Calculated properties

Within r2SCAN meta-GGA, a SrRbCl₃(001) slab (Pnma, #62) (slab thickness = 3.8 Å) is found to have a mean nearest-neighbour (NN) spacing of 2.862 angstrom, a film thickness measured between the outermost atomic centers of 2.123 angstrom and a shortest nearest-neighbor distance of 2.751 angstrom.

A two-dimensional structure of ordered As₂S₁.₅Te₁.₅ (Cm, #8) (layer number N = 1) was studied in rev-vdW-DF2, where its mean nearest-neighbour (NN) spacing equals 2.544 angstrom, its vertical height h between the lowest and highest atoms equals 7.016 angstrom, its unit cell dimension a equals 3.819 angstrom and its unit cell dimension b equals 6.730 angstrom.

Within r2SCAN meta-GGA, an Al₃Fe₄(001) slab (I4/mmm, #139) (slab thickness = 9.8 Å) is found to have a mean nearest-neighbour (NN) spacing of 2.506 angstrom, a film thickness measured between the outermost atomic centers of 7.914 angstrom and a shortest nearest-neighbor distance of 2.498 angstrom.

a Cd₂Dy(112̄0) slab (P6/mmm, #191) (slab thickness = 7.4 Å) was studied in DFT (PBEsol), where its mean nearest-neighbour (NN) spacing equals 2.985 angstrom, its film thickness measured between the outermost atomic centers equals 5.047 angstrom and its shortest nearest-neighbor distance equals 2.840 angstrom.

an AlFe₂B₂(100) slab (P4/mbm, #127) (slab thickness = 8.3 Å) was studied in DFT (PBEsol), where its mean nearest-neighbour (NN) spacing equals 1.966 angstrom, its film thickness measured between the outermost atomic centers equals 6.898 angstrom and its shortest nearest-neighbor distance equals 1.732 angstrom.

Within r2SCAN meta-GGA, a Pt₂CoO₆(101̄0) slab (P3̄1m, #162) (slab thickness = 13.2 Å) is found to have a mean nearest-neighbour (NN) spacing of 1.956 angstrom, a film thickness measured between the outermost atomic centers of 11.81 angstrom and a shortest nearest-neighbor distance of 1.895 angstrom.

Within DFT (PBEsol), a (100)-oriented slab of CoIr₃ (approx. thickness 8 Å, Ni instead of the outermost Co) is found to have a mean nearest-neighbour (NN) spacing of 2.566 angstrom, a vertical height h between the lowest and highest atoms of 5.505 angstrom and a minimum distance d_min from a substitution site to any atom in the rest of the slab of 2.553 angstrom.

Within r2SCAN meta-GGA, the (001) surface of Au3Sn2Sb (C2/c) (9.5 Å film) is found to have a mean nearest-neighbour (NN) spacing of 2.717 angstrom, a film thickness measured between the outermost atomic centers of 8.315 angstrom and a shortest nearest-neighbor distance of 2.621 angstrom.

Within HSE06 hybrid DFT, the (010) surface of Al2BAs3 (Imm2) (11.4 Å film) is found to have a mean nearest-neighbour (NN) spacing of 2.223 angstrom, a film thickness measured between the outermost atomic centers of 9.595 angstrom and a shortest nearest-neighbor distance of 2.101 angstrom.

Within r2SCAN meta-GGA, a RuSr₂KO₅(010) slab (Immm, #71) (slab thickness = 6.1 Å) (remark: not the ground state) is found to have a mean nearest-neighbour (NN) spacing of 2.106 angstrom, a film thickness measured between the outermost atomic centers of 5.166 angstrom and a shortest nearest-neighbor distance of 1.887 angstrom.

an AlCuNi₂(110) slab (Pmmm, #47) (slab thickness = 6.2 Å) was studied in r2SCAN meta-GGA, where its mean nearest-neighbour (NN) spacing equals 2.412 angstrom, its film thickness measured between the outermost atomic centers equals 4.270 angstrom and its shortest nearest-neighbor distance equals 2.372 angstrom.

a Sc₂GeN(112̄0) slab (P6₃/mmc, #194) (slab thickness = 8.0 Å) was studied in r2SCAN meta-GGA, where its mean nearest-neighbour (NN) spacing equals 2.266 angstrom, its film thickness measured between the outermost atomic centers equals 6.507 angstrom and its shortest nearest-neighbor distance equals 2.062 angstrom.

Within r2SCAN meta-GGA, a Cu₉Ag(010) slab (C2/m, #12) (slab thickness = 7.2 Å) is found to have a mean nearest-neighbour (NN) spacing of 2.482 angstrom, a film thickness measured between the outermost atomic centers of 5.838 angstrom and a shortest nearest-neighbor distance of 2.445 angstrom.

a SnAu₂SrS₄(100) slab (I222, #23) (slab thickness = 16.2 Å) was studied in r2SCAN meta-GGA, where its mean nearest-neighbour (NN) spacing equals 2.402 angstrom, its film thickness measured between the outermost atomic centers equals 16.62 angstrom and its shortest nearest-neighbor distance equals 2.258 angstrom.

Within DFT (PBEsol), a Co₂Ru₃(101̄0) slab (P3̄m1, #164) (slab thickness = 9.1 Å) is found to have a mean nearest-neighbour (NN) spacing of 2.480 angstrom, a film thickness measured between the outermost atomic centers of 7.636 angstrom and a shortest nearest-neighbor distance of 2.364 angstrom.

a TiSc₂B₆(101̄0) slab (P6/mmm, #191) (slab thickness = 4.6 Å) was studied in r2SCAN meta-GGA, where its mean nearest-neighbour (NN) spacing equals 1.937 angstrom, its film thickness measured between the outermost atomic centers equals 3.363 angstrom and its shortest nearest-neighbor distance equals 1.633 angstrom.

A (110)-oriented slab of Ni₂Sc₃Mg₂ (thickness ≈ 11 Å, indices referred to the ordered cell, Cd substituted for the outermost Mg) was studied in DFT (PBEsol), where its mean nearest-neighbour (NN) spacing equals 2.622 angstrom, its vertical height h between the lowest and highest atoms equals 9.635 angstrom and its minimum distance d_min from a substitution site to any atom in the rest of the slab equals 2.669 angstrom.

Within HSE06 hybrid DFT, a SnAg₂SSe₂(010) slab (Cmc2₁, #36) (slab thickness = 7.2 Å) is found to have a mean nearest-neighbour (NN) spacing of 2.516 angstrom, a film thickness measured between the outermost atomic centers of 5.231 angstrom and a shortest nearest-neighbor distance of 2.470 angstrom.

an Ag₂NaAsO₄(100) slab (I4̄2m, #121) (slab thickness = 7.4 Å) was studied in HSE06 hybrid DFT, where its mean nearest-neighbour (NN) spacing equals 1.890 angstrom, its film thickness measured between the outermost atomic centers equals 6.949 angstrom and its shortest nearest-neighbor distance equals 1.666 angstrom.

a W₂VCN₂(112̄0) slab (P6̄m2, #187) (slab thickness = 7.1 Å) was studied in r2SCAN meta-GGA, where its mean nearest-neighbour (NN) spacing equals 2.050 angstrom, its film thickness measured between the outermost atomic centers equals 5.584 angstrom and its shortest nearest-neighbor distance equals 1.918 angstrom.

Within r2SCAN meta-GGA, an Ag₈Sb(100) slab (I4/mmm, #139) (slab thickness = 8.7 Å) is found to have a mean nearest-neighbour (NN) spacing of 2.817 angstrom, a film thickness measured between the outermost atomic centers of 7.113 angstrom and a shortest nearest-neighbor distance of 2.780 angstrom.

Within r²SCAN+rVV10, a two-dimensional structure of AlGeTe₃ (Cmc2₁, #36) (2-layer-thick film) is found to have a mean nearest-neighbour (NN) spacing of 2.658 angstrom, a vertical height h between the lowest and highest atoms of 18.96 angstrom and an average spacing between neighboring layers of 10.91 angstrom.

Within r²SCAN+D3(BJ), a two-dimensional structure of ReMoS₄ (Pmmn, #59) (layer number N = 1) is found to have a mean nearest-neighbour (NN) spacing of 2.384 angstrom, a vertical height h between the lowest and highest atoms of 3.233 angstrom, a unit cell dimension a of 3.139 angstrom and a unit cell dimension b of 5.542 angstrom.

Within r2SCAN meta-GGA, a Hf₅Te₄(110) slab (I4/m, #87) (slab thickness = 22.5 Å) is found to have a mean nearest-neighbour (NN) spacing of 2.902 angstrom, a film thickness measured between the outermost atomic centers of 20.30 angstrom and a shortest nearest-neighbor distance of 2.865 angstrom.